Q: What does LDA give for Li3LaSb2 [P-3m1]?
A: The lowest Γ-point phonon frequency excluding acoustic modes (imaginary reported as negative) is 88.72 cm-1.